Computed values

## AgCuSn in I4mm
MS2 results
remark: doubtful: it includes the strain energy of another functional's geometry
formation enthalpy: 0.05 eV atom⁻¹

## ordered MoSe1.5Te0.5 in P3m1, #156, -0.5% biaxial strain in the (0001) plane
PBE+D3(BJ) results
electron band mass: 0.50 m_0

## ideal beta-cristobalite SiO2, at 3 GPa
PBE results
electron band mass: 0.60 m_0
observed: SiO2 (amorphous): electron mass 0.5 m_e (film, tunnelling effective mass, thermally grown thin oxide, Fowler-Nordheim tunnelling)

## ordered PtReSe3.5Te0.5 in Pm, #6
PBE+D3(BJ) results
mass density: 9.757 g cm⁻³
mean nearest-neighbour distance: 2.523 Å
lattice parameter a: 6.203 Å
b-axis lattice constant: 3.242 Å
c: 12.21 Å
β (conventional cell): 90.42 °

## CoAg3Cu2 in P4mm
PET-OMat-S (machine-learned potential) results
V/N: 14.7 A^3/atom

## Ag-Au-Sn compound Ag5AuSn2 in Pmm2, #25
r²SCAN results
V/N: 18.8 A^3/atom

## In6N5P in P3m1, #156
r²SCAN results
V/N: 17.0 A^3/atom

## hexagonal La2O3, +2% uniaxial strain along [0001], other dimensions held
PBE results
computed energy gap: 3.85 eV
observed: unstrained La2O3 (P-3m1): band gap 6.0 eV

## Na4CaCS in P-6m2, #187, +4.5% shear strain between [11-20] and [0001]
PBE results
strain energy: 0.955 meV atom⁻¹
σ_shear: 0.214 GPa

## tungsten molybdenum rhenium telluride W2MoReTe8 in Pm, #6, -0.8% uniaxial strain along [100]
PBE+D3(BJ) results
maximum first-shell W–neighbour separation r_max: 2.832 Å
⟨ε_⊥⟩: 0.288 %

## Sn2OF2 in C2/m, #12, +1% biaxial strain in the (001) plane, other dimensions held
LDA results
remark: doubtful: the k-points may have missed a band edge, or a crossing of bands
hole eff. mass (directional harmonic avg.): 1.046 m_0

## K2TaBiO6 in P4/mmm
r²SCAN results
formation enthalpy: -2.05 eV atom⁻¹

## L12 PdAu3 in Pm-3m
PBE results
density of states within about 0.2 eV of the Fermi energy: 0.346 states/eV per atom

## ordered Nb0.75Ta0.25O2 in C222, #21, at 4 GPa
LAK results
remark: doubtful: the average over energy may be far from the value at the Fermi level itself, and can even change the other way
density of states within about 0.4 eV of the Fermi energy: 0.159 states/eV per atom

## copper vanadium oxide Cu3VO4 in I-42m, #121
r²SCAN results
mass density: 5.528 g cm⁻³
mean nearest-neighbour distance: 1.859 Å
lattice parameter a: 4.534 Å
c: 8.931 Å
mean bond length between the Cu site and its 4 nearest neighbours: 2.027 Å

## yttrium scandium gallium nitride YScGaN3 in Cmmm, #65
PBEsol results
hole eff. mass (directional harmonic avg.): 0.355 m_0